Q: What does AM05 give for cubic Laves phase YAl₂?
A: The density of states within about 0.2 eV of the Fermi level is 0.641 states/eV per atom.

Task: estimate the optPBE-vdW result for Y2RuZnC in P4/mmm (+2% biaxial strain in the (100) plane, other dimensions held).
Answer: density of states within about 0.2 eV of the Fermi level 0.345 states/eV per atom, energy relative to the unstrained cell 14.82 meV/atom and mean in-plane stress, positive in tension 5.912 GPa

Task: estimate the optPBE-vdW result for Lu₃ScHfN₄ in #8 (+3% [010]/[100] shear strain).
Answer: density of states within about 0.2 eV of the Fermi level 0.318 states/eV per atom

Q: What does optPBE-vdW give for TiNiGe in #189 (-0.8% isotropic strain within the (101̄0) plane)?
A: The density of states within about 0.2 eV of the Fermi level is 0.668 states/eV per atom, the energy relative to the unstrained cell is 1.365 meV/atom and the mean in-plane stress, positive in tension is -1.982 GPa.

Task: estimate the SG4 result for Cu₂HgGeS₂Te₂ in #42.
Answer: density of states within about 0.2 eV of the Fermi level 0.105 states/eV per atom

Task: estimate the r2SCAN result for Ag₂Au in #164.
Answer: density of states within about 0.2 eV of the Fermi level 0.260 states/eV per atom, mean Fermi velocity 13.58 10⁵ m/s, shear modulus (Hill average) 27.06 GPa, Young's modulus (Hill average) 75.50 GPa, elastic constant C11 160.2 GPa and elastic constant C12 102.9 GPa

Q: What does LDA give for Sc₂InS in #166 (uniaxially strained by +1.5% along [11̄00])?
A: The density of states within about 0.2 eV of the Fermi level is 0.488 states/eV per atom, the mean Fermi velocity is 3.993 10⁵ m/s, the energy relative to the unstrained cell is 1.494 meV/atom and the uniaxial stress, positive in tension is 1.547 GPa.

Q: What does MVS give for SiTe in #74?
A: The density of states within about 0.2 eV of the Fermi level is 0.051 states/eV per atom.

Task: estimate the r²SCAN-L result for PtPd₂Se₆ in #12.
Answer: density of states within about 0.2 eV of the Fermi level 0.332 states/eV per atom

Q: What does LDA give for V₅Ru₂Fe in #139 (+2% [001] uniaxial strain, lateral dimensions fixed)?
A: The density of states within about 0.2 eV of the Fermi level is 0.947 states/eV per atom.

Q: What does LDA give for TiS₂ in #166?
A: The density of states within about 0.2 eV of the Fermi level is 0.159 states/eV per atom and the mean Fermi velocity is 2.808 10⁵ m/s.

Task: estimate the HSE06 result for MoMnGaC in #164.
Answer: density of states within about 0.2 eV of the Fermi level 0.255 states/eV per atom, spin polarisation near the Fermi level 10.56 % and largest spin moment on one atom 3.333 μB

Q: What does PBEsol give for MgHfNi₄ in #216 (-1.2% isotropic strain within the (001) plane)?
A: The density of states within about 0.2 eV of the Fermi level is 0.681 states/eV per atom, the energy relative to the unstrained cell is 3.200 meV/atom and the mean in-plane stress, positive in tension is -3.136 GPa.

Q: What does WC give for CoIrNi₄Zn₂C₂ in #139?
A: The density of states within about 0.2 eV of the Fermi level is 0.630 states/eV per atom.

Task: estimate the LDA result for Hf₂Mg₂C in #166.
Answer: density of states within about 0.2 eV of the Fermi level 0.425 states/eV per atom

Q: What does PBEsol give for CaFeAgSi2 in I-4m2 (remark: not the ground state)?
A: The density of states within about 0.2 eV of the Fermi level is 0.722 states/eV per atom, the spin polarisation near the Fermi level is -29.35 % and the largest spin moment on one atom is 1.910 μB.

Q: What does EV93 give for Mg₃Lu₄Al in #123?
A: The density of states within about 0.2 eV of the Fermi level is 0.749 states/eV per atom.

Q: What does r2SCAN give for SrNi₃O₄ in #65 (same cell size and shape as SrCu₃O₄)?
A: The density of states within about 0.2 eV of the Fermi level is 0.466 states/eV per atom, the spin polarisation near the Fermi level is -98.86 % and the largest spin moment on one atom is 1.224 μB.

Q: What does MS-B86bl give for Ag₈Cu in #12?
A: The density of states within about 0.2 eV of the Fermi level is 0.242 states/eV per atom.

Q: What does LDA give for YScTi₂V₂Ir₄ in #21 (biaxially strained by -4.5% in the (001) plane, cell otherwise fixed)?
A: The density of states within about 0.2 eV of the Fermi level is 0.646 states/eV per atom.

Q: What does HSE06 give for Co₂TiSi₂ in #139 (same cell size and shape as Co₂HfSi₂)?
A: The density of states within about 0.2 eV of the Fermi level is 0.334 states/eV per atom.

Task: estimate the r2SCAN result for AgPt₇ in #166 (under 2.5 GPa pressure).
Answer: density of states within about 0.2 eV of the Fermi level 1.470 states/eV per atom

Q: What does LDA give for Co₆RuNi in #25?
A: The density of states within about 0.2 eV of the Fermi level is 1.213 states/eV per atom, the spin polarisation near the Fermi level is -16.48 % and the largest spin moment on one atom is 1.589 μB.

Q: What does LDA give for Au₄InSb₃ in #65 (+0.75% isotropic strain within the (010) plane)?
A: The density of states within about 0.2 eV of the Fermi level is 0.456 states/eV per atom.